First-principles data

According to PBEsol, neutral antisite Al on the Ag sublattice (AlAg) (next to 9 Ag and 3 Al) in Ag3Al in #15 (32-atom simulation cell) has a density of states N(E) averaged over approximately EF ± 0.4 eV of 0.271 states/eV per atom.

According to HSE06, a neutral vacant Ge site (VGe) (site 3 of 3) in Ge5Si2C in #35 (32-atom simulation cell) has a density of states N(E) averaged over approximately EF ± 0.4 eV of 0.183 states/eV per atom.

At the HSE06 level, BaHg2 in #74 shows a density of states N(E) averaged over approximately EF ± 0.4 eV of 0.641 states/eV per atom.

According to vdW-DF2, Ca3Ni2Ga3 in P-1 has a density of states N(E) averaged over approximately EF ± 0.4 eV of 0.527 states/eV per atom.

According to HSE06, IrS2 in Pa-3 has a density of states N(E) averaged over approximately EF ± 0.4 eV of 0.589 states/eV per atom.

At the HSEsol+SOC level, Hf at the Zr position (HfZr) in Zr2Ta2WC5 in #12 (1/6 substitution) shows a density of states N(E) averaged over approximately EF ± 0.4 eV of 0.214 states/eV per atom.

At the r2SCAN+rVV10 level, Ti4Cr2C3N3 in #156 shows a density of states N(E) averaged over approximately EF ± 0.4 eV of 0.235 states/eV per atom, a DOS spin polarization near EF of -7.77 % and a largest atomic spin magnetic moment of 2.443 μB.

According to r2SCAN+SOC, Sn at the Mg position (SnMg) in Mg3RhPd2Ga3 in #189 (1/9 substitution) has a density of states N(E) averaged over approximately EF ± 0.4 eV of 0.362 states/eV per atom.

At the HSE12s level, a neutral vacant Ti site (VTi) (next to 3 N) in Ti3GaCN in #164 (48-atom simulation cell) shows a density of states N(E) averaged over approximately EF ± 0.4 eV of 0.284 states/eV per atom.

According to r2SCAN+D3(BJ), a neutral vacant Ru site (VRu) in Ru2Cl5I in #38 (32-atom simulation cell) has a density of states N(E) averaged over approximately EF ± 0.4 eV of 0.797 states/eV per atom.

According to r2SCAN+rVV10, a neutral vacant Ge site (VGe) (next to 8 Ni) in CoNi6Ge4 in #156 (33-atom simulation cell) has a density of states N(E) averaged over approximately EF ± 0.4 eV of 0.622 states/eV per atom.

According to HSE06, neutral antisite Ag on the Bi sublattice (AgBi) in AgZnBi in #12 (24-atom simulation cell) has a density of states N(E) averaged over approximately EF ± 0.4 eV of 0.263 states/eV per atom.

According to HSE06, a neutral vacant N site (VN) (next to 4 Sc and 2 Ti) in Sc5Ti3N8 in #166 (32-atom simulation cell) has a density of states N(E) averaged over approximately EF ± 0.4 eV of 0.226 states/eV per atom.

At the optPBE-vdW level, a neutral Ba interstitial in Ba8SrPt4 in P-1 (26-atom cell) shows a density of states N(E) averaged over approximately EF ± 0.4 eV of 0.763 states/eV per atom.

According to LDA, Ta substituting for Ti in Ti2InN in P63/mmc (1 in 16) has a density of states N(E) averaged over approximately EF ± 0.4 eV of 0.527 states/eV per atom.

At the PBEsol level, a neutral Nb vacancy in TiNbGa6 in P4/mmm (32-atom cell) shows a density of states N(E) averaged over approximately EF ± 0.4 eV of 0.304 states/eV per atom.

According to rev-vdW-DF2, Co2HfSi2 in #139 has a density of states N(E) averaged over approximately EF ± 0.4 eV of 0.559 states/eV per atom.

At the HSE06 level, YNbSn in P4/nmm shows a density of states N(E) averaged over approximately EF ± 0.4 eV of 0.670 states/eV per atom.

According to TM, Ni substituting for Ag in Mg4Pt2Ag in R-3m (1 in 4) has a density of states N(E) averaged over approximately EF ± 0.4 eV of 0.364 states/eV per atom.

According to PBEsol, a neutral Zr self-interstitial (Zr_i) in Zr2Ru12Si7 in #174 (42-atom simulation cell) has a density of states N(E) averaged over approximately EF ± 0.4 eV of 0.712 states/eV per atom.

According to LDA, W2Si in #70 has a density of states N(E) averaged over approximately EF ± 0.4 eV of 0.505 states/eV per atom.

At the PBEsol level, Al at the Ge position (AlGe) in Mn2Ni3Ge in #166 (1/4 substitution) shows a density of states N(E) averaged over approximately EF ± 0.4 eV of 0.699 states/eV per atom, a DOS spin polarization near EF of -20.90 %, a total magnetic moment per cell of 32.74 μB and a largest atomic spin magnetic moment of 3.578 μB.

At the vdW-DF-C09 level, Mg2Pd5Ag4Au in #8 shows a density of states N(E) averaged over approximately EF ± 0.4 eV of 0.340 states/eV per atom.

At the SCAN+rVV10 level, Hf4IrZn3 in #47 shows a density of states N(E) averaged over approximately EF ± 0.4 eV of 0.510 states/eV per atom.